amorphous Si3N4 with 4.3 NH2 and 4.3 NH per nm², reaction N-H* + Ru(tmm)(CO)3 → N-Ru(CO)3(tmm·H)* (Ru(tmm)(CO)3 = tricarbonyl(trimethylenemethane)ruthenium) at a full inhibitor layer of HCOOH (bound by HCOOH + NH2* → CHO2* + NH3; 4.3 per nm²), 1.16 nm² cell, gas at 10 Pa
functional: transition-state theory on optB88-vdW//r2SCAN+rVV10
remark: not checked against measurements; from a constrained structure, not a true saddle; its edge-sharing tetrahedra may be unusually reactive; one patch of a glass that a learned potential made; the slab has a lower form; the true top may be higher; with estimated vibrations
Arrhenius activation energy of the reaction from the adsorbed state (250 °C): 1.37 eV
log10 of the rate constant of the reaction from the adsorbed state in s⁻¹ (250 °C): 0.0
log10 of the reverse rate constant in s⁻¹ (250 °C): 3.3
log10 of the forward rate per site in s⁻¹, ignoring the reverse reaction (250 °C): -6.8